First-principles data

V4Fe5Al (P4/mmm) was studied in r²SCAN, where its g(EF) equals 0.63 per eV per atom.
Se2 Sr1 Te1 (Pm) was studied in r2SCAN+rVV10, where its g(EF) equals 0.19 per eV per atom.
Mn2 N1 Ru1 Zn1 (P4/mmm) was studied in r²SCAN, where its g(EF) equals 0.61 per eV per atom.
La2 Mg2 Zn15 (R-3m) was studied in r²SCAN, where its g(EF) equals 0.23 per eV per atom.
Within r²SCAN, Co1 Ge1 La3 (P21/m) is found to have a g(EF) of 0.88 per eV per atom.
B4 Cr1 Zr1 (Pbam) was studied in r²SCAN, where its g(EF) equals 0.30 per eV per atom.
Within r²SCAN, CeEuN2 (R-3m) is found to have a g(EF) of 0.76 per eV per atom.
Ba2Rh3PtSn4 (P-4m2) was studied in r²SCAN, where its g(EF) equals 0.70 per eV per atom.